Simulation summary

- ScYAs [#129]: PBEsol volume 21 A^3/atom
- Al6NiTa [#5]: EAM (force field) volume 16 A^3/atom
- SiC2N4 [#224]: MS0 volume 21 A^3/atom
- AgLiC2 [#187]: PBEsol volume 16 A^3/atom
- NiTiGe2 [#129]: r2SCAN+rVV10 volume 14 A^3/atom
- InAu2Mg3 [#123]: PET-MAD-S 1.6 (machine-learned potential) volume 19 A^3/atom
- IrN2 (iridium pernitride) [#14]: MACE-MPA-0+D3(BJ) (machine-learned potential) (remark: doubtful) volume 9 A^3/atom
- GaCaBa [#129]: PBEsol volume 35 A^3/atom
- Al5Ti4 [#139]: PBEsol volume 16 A^3/atom
- MoW2Ta3 [#123]: MACE-MPA-0 (machine-learned potential) volume 17 A^3/atom
- Zn2AgMg [#119]: PET-OMat-S (machine-learned potential) volume 17 A^3/atom
- SnC6Si [I-4]: PET-OMat-S (machine-learned potential) volume 9 A^3/atom
- LaPd2Sb2 [P4/nmm]: MACE-MPA-0 (machine-learned potential) volume 23 A^3/atom
- Fr8Hg2As3P [Pm]: PET-MAD-S 1.6 (machine-learned potential) volume 47 A^3/atom
- TiTaNbMo5 [Immm]: MACE-MPA-0 (machine-learned potential) volume 16 A^3/atom
- IrV2Ti [#40]: PBEsol volume 14 A^3/atom
- In2PAs [#31]: MACE-MPA-0+D3(BJ) (machine-learned potential) volume 27 A^3/atom
- RuCo3Cr12 [#202]: r2SCAN volume 11 A^3/atom
- Al4GaInSb4As2 [#8]: GAM volume 30 A^3/atom
- Zn3Ni2Ti2 [#166]: r2SCAN+rVV10 volume 14 A^3/atom
- Al3Ag3Cu [#146]: SOGGA volume 15 A^3/atom
- CsRbNa2Se2 [P4mm]: PBEsol volume 32 A^3/atom
- InCuCoSc [#216]: MACE-MPA-0 (machine-learned potential) volume 16 A^3/atom
- Zn2Cd3S3Te2 [#8]: Stillinger-Weber (force field) volume 26 A^3/atom